Simulation summary

Compound & Symmetry & System & Method & Remark & Result \\
\hline
monoclinic HfO2 & P21/c & Re on Hf's site, net spin 2 μB at charge -1 and 3 μB at charge -2 & HISS & a lower electronic state was found; one charge is never the lowest (negative U); the spin is unsure; such values missed their lab check & E$_{abs}$ for electron photoemission to the conduction band from q = -2 (vertical) 3.11 eV \\
beta-trisilicon tetranitride & - & substitutional P impurity at the N site, N site type: 3 × Si at mean 1.74 Å, spin polarization 1 μB at q = -1 and 0 μB at q = -2, metastable minimum used for q = -2 & r²SCAN & one charge is never the lowest (negative U); such energies were too low in their lab check & E$_{abs}$ for electron photoemission to the conduction band from q = -2 (vertical) 2.33 eV; vertical optical emission energy, defect to valence band, charge -2 before capture 2.66 eV \\
α-quartz SiO2 & P3221 & interstitial H, net spin 0 μB at charge +1 and 1 μB at charge 0 & DD-r²SCAN & one charge is never the lowest (negative U); such values missed their lab check & E$_{abs}$ for electron photoemission to the conduction band from q = 0 (vertical) 9.30 eV; vertical optical emission energy, defect to valence band, charge 0 before capture 1.29 eV \\
β-Ga2O3 & C2/m & interstitial C, net spin 1 μB at charge +3 and 0 μB at charge +2, in a metastable form at charge +3 & r²SCAN & one charge is never the lowest (negative U); the host also self-traps holes; such energies were too low in their lab check & E$_{abs}$ for hole photoemission to the valence band from q = +3 (vertical) 2.27 eV \\
monoclinic ZrO2 & P21/c & Ge on Zr's site, net spin 0 μB at charge 0 and 1 μB at charge -1 & r²SCAN & one charge is never the lowest (negative U); such energies were too low in their lab check & E$_{abs}$ for electron photoemission to the conduction band from q = -1 (vertical) 2.65 eV \\